At the transition-state theory on optB88-vdW//r2SCAN+rVV10 level, the reaction Hf(NMe2)4 → C8H23HfN4* + H* (by C-H scission, on the surface's metal atoms; Hf(NMe2)4 = tetrakis(dimethylamido)hafnium) at a full inhibitor layer of bis(dimethylamino)dimethylsilane (bound by SiMe2(NMe2)2 → SiC4H12N* + C2H6N*; 1.1 per nm²), less one molecule per cell, on pristine TiN(100) (surface cell area 1.78 nm², p = 10 Pa) (remark: not checked against measurements; no path to this product was searched; with estimated vibrations) shows a log10 of the reverse rate constant in s⁻¹ (250 °C) of -3.4. At the transition-state theory on r2SCAN+rVV10 level, the reaction MoCl5 → MoCl4* + Cl* at a full inhibitor layer of 1,2,4-triazole (bound by triazole → C2H3N3*; 2.7 per nm²) on clean W(110) surface (surface cell area 1.48 nm², p = 10 Pa) (remark: not checked against measurements; an unconfirmed saddle; the inhibitors move aside, over an unknown barrier; with estimated vibrations) shows a log10 of the reverse rate constant in s⁻¹ (400 °C) of 10.5 and a log10 of the reaction probability per collision (400 °C) of 0.0. According to transition-state theory on r2SCAN+rVV10, the reaction [C4H10O3P]H* + Hf(OtBu)4 → [C4H10O3P]Hf(OtBu)3* + tBuOH (Hf(OtBu)4 = tetrakis(tert-butoxo)hafnium) at a full inhibitor layer of butylphosphonic acid (bound by BuPO3H2 + OH* → PC4H10O3* + H2O; 3.3 per nm²) on amorphous HfO₂ surface with an OH density of 6.7 nm⁻² (surface cell area 1.19 nm², p = 10 Pa) (remark: not checked against measurements; one patch of a glass that a learned potential made; with estimated vibrations) has a log10 of the reverse rate constant in s⁻¹ (250 °C) of 9.9, a Arrhenius activation energy of desorption of the gaseous product (250 °C) of 0.32 eV, a log10 of the prefactor of desorption of the gaseous product in s⁻¹ (250 °C) of 15.8, a log10 of the rate constant of desorption of the gaseous product in s⁻¹ (250 °C) of 12.8 and a log10 of the reaction probability per collision (250 °C) of -14.6. At the transition-state theory on r2SCAN+rVV10 level, the reaction [C2H3O2]* + TiCl4 → Cl* + [C2H3O2]TiCl3* at a full inhibitor layer of acetic acid (bound by AcOH → C2H3O2* + ½ H2; 7.6 per nm²) on bare Ru(0001) (1.57 nm² cell, gas at 10 Pa) (remark: not checked against measurements; a chelated product may be lower; a product has no bond to the surface, and might desorb; with estimated vibrations) shows a log10 of the reverse rate constant in s⁻¹ (250 °C) of -8.5. At the transition-state theory on rev-vdW-DF2//r2SCAN+rVV10 level, the reaction Ru(tmm)(CO)3 → C7H5O3Ru* + H* (by C-H scission; Ru(tmm)(CO)3 = tricarbonyl(trimethylenemethane)ruthenium) on clean Mo(110) surface (surface cell area 1.12 nm², p = 10 Pa) (remark: this method missed its lab check on sticking probabilities; with estimated vibrations) shows a log10 of the reverse rate constant in s⁻¹ (250 °C) of 5.4 and a log10 of the reaction probability per collision (250 °C) of 0.0. At the transition-state theory on optB88-vdW//r2SCAN+rVV10 level, the reaction N-H* + Mo(NMe2)4 → N-Mo(NMe2)3* + HNMe2 (Mo(NMe2)4 = tetrakis(dimethylamido)molybdenum) on amorphous Si₃N₄ film surface with NH₂ and NH site densities of 4.3 and 4.3 nm⁻², respectively (surface cell area 1.16 nm², p = 10 Pa) (remark: r2SCAN+rVV10 missed its lab check on sticking probabilities; a structure isn't fully relaxed; its edge-sharing tetrahedra may be unusually reactive; one patch of a glass that a learned potential made; the slab has a lower form) shows a log10 of the reverse rate constant in s⁻¹ (250 °C) of 12.2. At the transition-state theory on rev-vdW-DF2//r2SCAN+rVV10 level, the reaction OH* + triazole → C2H2N3* + H2O (triazole = 1,2,4-triazole) on amorphous Al₂O₃ surface with an OH density of 7.2 nm⁻² (surface cell area 1.11 nm², p = 10 Pa) (remark: this method missed its lab check on sticking probabilities; a lower path may exist; one patch of a glass that a learned potential made; other bonds change too; the slab has a lower form) shows a log10 of the reverse rate constant in s⁻¹ (250 °C) of 11.7 and a log10 of the reaction probability per collision (250 °C) of -5.2.